First-principles data

## NiIrO4 in P2/c
r2SCAN+U results
shear modulus μ: 90.8 GPa
elastic modulus: 231 GPa
Poisson's coefficient ν: 0.27
calculated density: 8.46 g/cm^3
modulus of hydrostatic compression: 167 GPa
universal anisotropy index A^U: 0.38